Si-O bond breaking by acid hydrolysis (H3O⁺, aqueous) in the Si(CH3)F2-OSiH3 cluster model of a low-dielectric-constant organosilicate (3 further explicit waters, etchant at 1 mol/L, associative path) was studied in ωB97M-V/SMD//B3LYP-D4 (remark: this method missed its lab check; the change with temperature is unreliable; probably too high, as the hydronium must stay beside the bond), where its largest free energy barrier at 80 °C measured from the reactants or any preceding minimum equals 109.0 kJ/mol, its log10(k_Eyring/s⁻¹) per bond at 80 °C with 1 mol/L etchant equals -3.3, its largest free energy barrier at 160 °C measured from the reactants or any preceding minimum equals 125.8 kJ/mol and its log10(k_Eyring/s⁻¹) per bond at 160 °C with 1 mol/L etchant equals -2.2.
Within ωB97M-V/SMD//B3LYP-D4, the wet-etch step in which OH⁻ breaks the Si-O bond of Si(OH)3-OH in water (2 further explicit waters, etchant at 1 mol/L, associative path) (remark: this method missed its lab check; the change with temperature is unreliable) is found to have a largest free energy barrier at 80 °C measured from the reactants or any preceding minimum of 46.5 kJ/mol and a log10(k_Eyring/s⁻¹) per bond at 80 °C with 1 mol/L etchant of 6.0.
the aqueous cleavage of the Si-O bond of Si(OH)2-O in the ring Si(OH)2O(SiH2O)3 (a cluster model of SiO2) by F⁻ with NH4⁺ (3 further explicit waters, etchant at 1 mol/L, its parts already together, associative path) was studied in ωB97M-V/SMD//B3LYP-D4 (remark: this method missed its lab check; the change with temperature is unreliable), where its largest free energy barrier at 80 °C measured from the reactants or any preceding minimum equals 71.7 kJ/mol and its log10(k_Eyring/s⁻¹) per bond at 80 °C with 1 mol/L pre-associated etchant equals 2.3.
the aqueous cleavage of the Si-Si bond of Si(OH)3-SiH2CH3 (a cluster model of carbon-doped silicon) by HF (3 further explicit waters, etchant at 1 mol/L, associative path) was studied in ωB97M-V/SMD//B3LYP-D4 (remark: this method missed its lab check; the change with temperature is unreliable), where its largest free energy barrier at 80 °C measured from the reactants or any preceding minimum equals 112.8 kJ/mol and its log10(k_Eyring/s⁻¹) per bond at 80 °C with 1 mol/L etchant equals -3.8.
the aqueous oxidation of the Si-H bond of SiH(OH)2-H by peracetic acid (3 further explicit waters, etchant at 1 mol/L, multistep oxidation) was studied in ωB97M-V/SMD//B3LYP-D4 (remark: this method missed its lab check; the change with temperature is unreliable), where its largest free energy barrier at 80 °C measured from the reactants or any preceding minimum equals 110.3 kJ/mol and its log10(k_Eyring/s⁻¹) per bond at 80 °C with 1 mol/L etchant equals -3.5.
Within ωB97M-V/SMD//B3LYP-D4, Si–C bond cleavage in the SiC or SiCO cluster model SiF3-C(SiH3)3 by F⁻ in aqueous solution (3 further explicit waters, etchant at 1 mol/L, associative path) (remark: this method missed its lab check; the change with temperature is unreliable; rough, as its top isn't a saddle) is found to have a largest free energy barrier at 80 °C measured from the reactants or any preceding minimum of 95.3 kJ/mol and a log10(k_Eyring/s⁻¹) per bond at 80 °C with 1 mol/L etchant of -1.2.
Within ωB97M-V/SMD//B3LYP-D4, the aqueous oxidation of the Ge-Ge bond of GeH3-GeH3 (a cluster model of germanium) by H2O2 with NH3 (3 further explicit waters, etchant at 1 mol/L, its parts already together, one-step oxidation) (remark: this method missed its lab check; the change with temperature is unreliable; ωB97M-V's barriers for Ge and SiGe are far above those from measured etch rates) is found to have a largest free energy barrier at 80 °C measured from the reactants or any preceding minimum of 156.6 kJ/mol and a log10(k_Eyring/s⁻¹) per bond at 80 °C with 1 mol/L pre-associated etchant of -10.3.
the cleavage of the Si–N bond of SiF2-NH in cyclic SiF2NH(SiH2NH)3, a cluster model for silicon nitride, by aqueous OH⁻ (3 further explicit waters, etchant at 1 mol/L, associative path) was studied in ωB97M-V/SMD//B3LYP-D4 (remark: this method missed its lab check; the change with temperature is unreliable; ωB97M-V's Si-N barriers are far below those from measured etch rates), where its largest free energy barrier at 80 °C measured from the reactants or any preceding minimum equals 59.6 kJ/mol and its log10(k_Eyring/s⁻¹) per bond at 80 °C with 1 mol/L etchant equals 4.1.
Zr–O bond cleavage in Zr(OH)F2-OZr(OH)3 (a cluster model of ZrO2) by H3PO4 in aqueous solution (3 further explicit waters, etchant at 1 mol/L, a path on which the metal first binds the new group) was studied in ωB97M-V/SMD//B3LYP-D4 (remark: this method missed its lab check; the change with temperature is unreliable; the metal has fewer neighbors than in many solids, so may react far more easily than its film; the metal may hold too few waters; ωB97M-V's barriers on metals are below measured ones; forms with a further bridge, which can be much lower, were left out), where its largest free energy barrier at 80 °C measured from the reactants or any preceding minimum equals 49.8 kJ/mol, its log10(k_Eyring/s⁻¹) per bond at 80 °C with 1 mol/L etchant equals 5.5, its largest free energy barrier at 160 °C measured from the reactants or any preceding minimum equals 51.3 kJ/mol and its log10(k_Eyring/s⁻¹) per bond at 160 °C with 1 mol/L etchant equals 6.8.
the aqueous cleavage of the Si-H bond of SiH2(NH2)-H (a cluster model of hydrogen-rich nitride or polysilazane) by HF (3 further explicit waters, etchant at 1 mol/L, associative path) was studied in ωB97M-V/SMD//B3LYP-D4 (remark: this method missed its lab check; the change with temperature is unreliable; probably overstates the barrier, as another protonated group would leave first), where its largest free energy barrier at 80 °C measured from the reactants or any preceding minimum equals 106.1 kJ/mol and its log10(k_Eyring/s⁻¹) per bond at 80 °C with 1 mol/L etchant equals -2.8.
In–As bond cleavage in In(OH)2(H2O)-AsH2 (a cluster model of InAs) by OH⁻ in aqueous solution (no further explicit waters, etchant at 1 mol/L, hydrolysis) was studied in ωB97M-V/SMD//B3LYP-D4 (remark: this method missed its lab check; the change with temperature is unreliable; the metal has fewer neighbors than in many solids, so may react far more easily than its film; the metal may hold too few waters; with so few waters the barrier may be far off; ωB97M-V's barriers on metals are below measured ones), where its largest free energy barrier at 80 °C measured from the reactants or any preceding minimum equals 104.9 kJ/mol and its log10(k_Eyring/s⁻¹) per bond at 80 °C with 1 mol/L etchant equals -2.6.
the aqueous cleavage of the Ge-Ge bond of GeH(GeH3)(OH)-GeH3 (a cluster model of germanium) by acid hydrolysis with H3O⁺ (3 further explicit waters, etchant at 1 mol/L, direct path with no adduct) was studied in ωB97M-V/SMD//B3LYP-D4 (remark: this method missed its lab check; the change with temperature is unreliable; probably too high, as the hydronium must stay beside the bond; ωB97M-V's barriers for Ge and SiGe are far above those from measured etch rates), where its largest free energy barrier at 80 °C measured from the reactants or any preceding minimum equals 179.4 kJ/mol, its log10(k_Eyring/s⁻¹) per bond at 80 °C with 1 mol/L etchant equals -13.7, its largest free energy barrier at 160 °C measured from the reactants or any preceding minimum equals 194.9 kJ/mol and its log10(k_Eyring/s⁻¹) per bond at 160 °C with 1 mol/L etchant equals -10.5.
the aqueous cleavage of the Ge-Ge bond of Ge(OGeH3)3-GeH3 (a cluster model of germanium under its native oxide) by F⁻ (3 further explicit waters, etchant at 1 mol/L, associative path) was studied in ωB97M-V/SMD//B3LYP-D4 (remark: this method missed its lab check; the change with temperature is unreliable; rough, as its top isn't a saddle; ωB97M-V's barriers for Ge and SiGe are far above those from measured etch rates), where its largest free energy barrier at 80 °C measured from the reactants or any preceding minimum equals 142.0 kJ/mol and its log10(k_Eyring/s⁻¹) per bond at 80 °C with 1 mol/L etchant equals -8.1.
Within ωB97M-V/SMD//B3LYP-D4, H2F3⁻-induced rupture of the Si–O linkage of Si(OH)F2-OH in aqueous medium (3 further explicit waters, etchant at 1 mol/L, associative path) (remark: this method missed its lab check; the change with temperature is unreliable) is found to have a largest free energy barrier at 80 °C measured from the reactants or any preceding minimum of 38.3 kJ/mol and a log10(k_Eyring/s⁻¹) per bond at 80 °C with 1 mol/L etchant of 7.2.
Within ωB97M-V/SMD//B3LYP-D4, Si–O bond cleavage in Si(OH)3-OSiH3 (a cluster model of SiO2) by H3PO4 in aqueous solution (2 further explicit waters, etchant at 1 mol/L, associative path) (remark: this method missed its lab check; the change with temperature is unreliable) is found to have a largest free energy barrier at 80 °C measured from the reactants or any preceding minimum of 76.0 kJ/mol, a log10(k_Eyring/s⁻¹) per bond at 80 °C with 1 mol/L etchant of 1.6, a largest free energy barrier at 160 °C measured from the reactants or any preceding minimum of 92.9 kJ/mol and a log10(k_Eyring/s⁻¹) per bond at 160 °C with 1 mol/L etchant of 1.8.
the aqueous cleavage of the Si-H bond of Si-H at a corner of a ten-atom cage cut from silicon and capped with H, as on a (111) face (a cluster model of silicon) by HF2⁻ with NH4⁺ (3 further explicit waters, etchant at 1 mol/L, its parts already together, direct path with no adduct) was studied in ωB97M-V/SMD//B3LYP-D4 (remark: this method missed its lab check; the change with temperature is unreliable), where its largest free energy barrier at 80 °C measured from the reactants or any preceding minimum equals 134.6 kJ/mol and its log10(k_Eyring/s⁻¹) per bond at 80 °C with 1 mol/L pre-associated etchant equals -7.0.
the aqueous cleavage of the Si-N bond of Si(OPO(OH)2)(OH)2-NHSiH3 (a cluster model of nitride in phosphoric acid) by H2PO4⁻ (3 further explicit waters, etchant at 1 mol/L, associative path) was studied in ωB97M-V/SMD//B3LYP-D4 (remark: this method missed its lab check; the change with temperature is unreliable; ωB97M-V's Si-N barriers are far below those from measured etch rates), where its largest free energy barrier at 80 °C measured from the reactants or any preceding minimum equals 35.6 kJ/mol, its log10(k_Eyring/s⁻¹) per bond at 80 °C with 1 mol/L etchant equals 7.6, its largest free energy barrier at 160 °C measured from the reactants or any preceding minimum equals 37.1 kJ/mol and its log10(k_Eyring/s⁻¹) per bond at 160 °C with 1 mol/L etchant equals 8.5.
the aqueous cleavage of the Hf-O bond of Hf(OH)3-OY(OH)2(H2O) (a cluster model of doped or mixed HfO2) by water (3 further explicit waters, in pure water, hydrolysis) was studied in ωB97M-V/SMD//B3LYP-D4 (remark: this method missed its lab check; the change with temperature is unreliable; the metal has fewer neighbors than in many solids, so may react far more easily than its film; the metal may hold too few waters; ωB97M-V's barriers on metals are below measured ones; forms with a further bridge, which can be much lower, were left out), where its largest free energy barrier at 80 °C measured from the reactants or any preceding minimum equals 41.5 kJ/mol, its log10 k (Eyring, per bond, k in s⁻¹, 80 °C, pure water) equals 6.7, its largest free energy barrier at 160 °C measured from the reactants or any preceding minimum equals 40.7 kJ/mol and its log10 k (Eyring, per bond, k in s⁻¹, 160 °C, pure water) equals 8.0.
water-induced Si–Ge bond scission in aqueous Si(OH)F2-GeH3 (a molecular model of SiGe) (3 further explicit waters, in pure water, associative path) was studied in ωB97M-V/SMD//B3LYP-D4 (remark: this method missed its lab check; the change with temperature is unreliable; ωB97M-V's barriers for Ge and SiGe are far above those from measured etch rates), where its largest free energy barrier at 80 °C measured from the reactants or any preceding minimum equals 78.5 kJ/mol, its log10 k (Eyring, per bond, k in s⁻¹, 80 °C, pure water) equals 1.3, its largest free energy barrier at 160 °C measured from the reactants or any preceding minimum equals 91.8 kJ/mol and its log10 k (Eyring, per bond, k in s⁻¹, 160 °C, pure water) equals 1.9.
Zr–O bond cleavage in Zr(OH)3-OZr(OH)3 (a cluster model of ZrO2) by OH⁻ in aqueous solution (3 further explicit waters, etchant at 1 mol/L, hydrolysis) was studied in ωB97M-V/SMD//B3LYP-D4 (remark: this method missed its lab check; the change with temperature is unreliable; the metal has fewer neighbors than in many solids, so may react far more easily than its film; the metal may hold too few waters; ωB97M-V's barriers on metals are below measured ones; forms with a further bridge, which can be much lower, were left out), where its largest free energy barrier at 80 °C measured from the reactants or any preceding minimum equals 48.5 kJ/mol and its log10(k_Eyring/s⁻¹) per bond at 80 °C with 1 mol/L etchant equals 5.7.
Within ωB97M-V/SMD//B3LYP-D4, the aqueous cleavage of the Zr-O bond of ZrF3-OZr(OH)3 (a cluster model of ZrO2) by HF with H3O⁺ (3 further explicit waters, etchant at 1 mol/L, its parts already together, a path on which the metal first binds the new group) (remark: this method missed its lab check; the change with temperature is unreliable; the metal has fewer neighbors than in many solids, so may react far more easily than its film; the metal may hold too few waters; ωB97M-V's barriers on metals are below measured ones; forms with a further bridge, which can be much lower, were left out) is found to have a largest free energy barrier at 80 °C measured from the reactants or any preceding minimum of 40.9 kJ/mol and a log10(k_Eyring/s⁻¹) per bond at 80 °C with 1 mol/L pre-associated etchant of 6.8.
Within ωB97M-V/SMD//B3LYP-D4, water-induced Sc–N bond scission in aqueous ScF2(H2O)-NHSc(OH)2(H2O) (a molecular model of ScN) (3 further explicit waters, in pure water, hydrolysis) (remark: this method missed its lab check; the change with temperature is unreliable; the metal has fewer neighbors than in many solids, so may react far more easily than its film; the metal may hold too few waters; ωB97M-V's barriers on metals are below measured ones; forms with a further bridge, which can be much lower, were left out) is found to have a largest free energy barrier at 80 °C measured from the reactants or any preceding minimum of 44.8 kJ/mol, a log10 k (Eyring, per bond, k in s⁻¹, 80 °C, pure water) of 6.2, a largest free energy barrier at 160 °C measured from the reactants or any preceding minimum of 44.6 kJ/mol and a log10 k (Eyring, per bond, k in s⁻¹, 160 °C, pure water) of 7.6.
Within ωB97M-V/SMD//B3LYP-D4, water-induced Si–H scission in the Si model cluster Si(SiH3)3-H under aqueous conditions (4 further explicit waters, in pure water, associative path) (remark: this method missed its lab check; the change with temperature is unreliable) is found to have a largest free energy barrier at 80 °C measured from the reactants or any preceding minimum of 138.4 kJ/mol, a log10 k (Eyring, per bond, k in s⁻¹, 80 °C, pure water) of -7.6, a largest free energy barrier at 160 °C measured from the reactants or any preceding minimum of 153.8 kJ/mol and a log10 k (Eyring, per bond, k in s⁻¹, 160 °C, pure water) of -5.6.
Within ωB97M-V/SMD//B3LYP-D4, Si-O bond breaking by the H3PO4/H3O⁺ pair in the water-solvated Si(OSiH3)(CH3)2-OSiH3 cluster model of a low-dielectric-constant organosilicate (3 further explicit waters, etchant at 1 mol/L, its parts already together, associative path) (remark: this method missed its lab check; the change with temperature is unreliable) is found to have a largest free energy barrier at 80 °C measured from the reactants or any preceding minimum of 91.9 kJ/mol, a log10(k_Eyring/s⁻¹) per bond at 80 °C with 1 mol/L pre-associated etchant of -0.7, a largest free energy barrier at 160 °C measured from the reactants or any preceding minimum of 107.7 kJ/mol and a log10(k_Eyring/s⁻¹) per bond at 160 °C with 1 mol/L pre-associated etchant of 0.0.